MgZn3SeSTe2 (space group Pm, no. 6) by HLE17 => hole eff. mass (directional harmonic avg.) 0.427 m0
SnNbAsO6 (space group P312, no. 149) by DFT-r2SCAN => hole eff. mass (directional harmonic avg.) 1.507 m0